Formula & Space group & System & Theory & Remark & Energy stored in the relaxed damage [eV] \\
\hline
silicon nitride & - & N recoil, β-Si$_{3}$N$_{4}$, PKA off the threefold axes and bonded to 3 Si, 182-atom supercell, 0 K, recoil direction [-0.5 1 -0.5 -0.02], 62° from the direction to a bonded neighbor, impact parameter 0.0 Å with the N atom 4.8 Å ahead, single trajectory, PKA energy 29.7 eV & r2SCAN meta-GGA & not checked against measurements & 10.05 \\
hafnium dioxide & - & O recoil, monoclinic baddeleyite lattice (a < b < c, β = 99°), single 20.6 eV recoil of an atom with 4-fold Hf coordination, simulation box of 192 atoms at 0 K, initial velocity roughly 3° from [001] and 50° from the vector to a bonded neighbor, along a line passing 0.2 Å from the O atom 2.6 Å in front & RPBE on r2SCAN geometries & not checked against measurements & 5.24 \\
hexagonal silicon carbide & P6$_{3}$mc, No. 186 & Si recoil, 4H, [0.71 0.07 -0.78 1] PKA from one of the symmetry-inequivalent sites, CN = 4 (C), 192-atom box, 0 K, E$_{PKA}$ = 67.5 eV, 22° off a NN direction, impact parameter b = 0.7 Å for C at 1.8 Å downrange, single run & r2SCAN meta-GGA & not checked against measurements; run without spin, though a magnetic state lies lower & 24.60 \\